[PBEsol] Mg2AgGaTe4 (I-42m): stiffness matrix element C13 = 35.69 GPa, stiffness matrix element C33 = 53.08 GPa, stiffness matrix element C44 = 17.84 GPa, isotropic Poisson ratio (VRH) = 0.351, longitudinal wave velocity of the polycrystalline aggregate = 3.525 km s⁻¹, transverse elastic wave velocity in the polycrystal = 1.687 km s⁻¹